First-principles data

Tl2FrCl3 (I4/mmm)
functional: mBEEF
electron effective mass m*: 0.61 m₀